First-principles data

PBE0 predicts that ordered Sc0.75Ga0.25N (P4/mmm, #123) has a theoretical band gap of 1.99 eV.